Calculated properties

Q: What does PBE0-D3(BJ)//ωB97X-D3(BJ) give for the gas-phase ion-pair formation e⁻ + GeMe3(CF3) → GeMe3⁺ + CF3⁻ + e⁻ (remark: not checked against measurements)?
A: The thermodynamic energy threshold E_thr at 0 K is 8.14 eV.

Task: estimate the r2SCAN-D4//ωB97X-D3(BJ) result for the gas-phase dissociative ionization e⁻ + ZrCl2(NEtMe) → ZrCl(NEtMe) + Cl⁺ + 2 e⁻ (remark: not checked against measurements; a ground state's spin is unsure).
Answer: thermodynamic energy threshold E_thr at 0 K 18.41 eV

Task: estimate the ωB97M-V//ωB97X-D3(BJ) result for the electron-attachment-induced fragmentation of vapor-phase SiBr3I into SiBr2I⁻ and neutral Br (remark: not checked against measurements).
Answer: thermodynamic energy threshold E_thr at 0 K 0.42 eV

Task: estimate the B2GP-PLYP-D3(BJ)//ωB97X-D3(BJ) result for the gas-phase dissociative electron attachment e⁻ + GaBr3(OMe2) → GaBr2(OMe2)⁻ (as loosely held pieces) + Br (remark: not checked against measurements).
Answer: thermodynamic energy threshold E_thr at 0 K 1.21 eV